Computed values

rhombohedral ScY3Sr3S8 (space group R-3m, #166)
functional: r2SCAN
bulk modulus: 66 GPa

tetragonal GaRhMg4 (space group I4/mcm, #140)
functional: r2SCAN
bulk modulus: 63 GPa

tetragonal Mn2TaHf (space group P4/mmm, #123)
functional: r2SCAN
bulk modulus: 201 GPa

Hf2SeS2 (space group Immm)
functional: r2SCAN
bulk modulus: 87 GPa

monoclinic ZnAgRuLa2 (space group P21/m, #11)
functional: r2SCAN
bulk modulus: 52 GPa

monoclinic PdNi8Fe2 (space group C2/m, #12)
functional: r2SCAN
bulk modulus: 205 GPa

trigonal PtAgRbF6 (space group P312, #149)
functional: r2SCAN
bulk modulus: 23 GPa

monoclinic FeMgSi2O6 (space group C2/c, #15)
functional: r2SCAN+U
bulk modulus: 122 GPa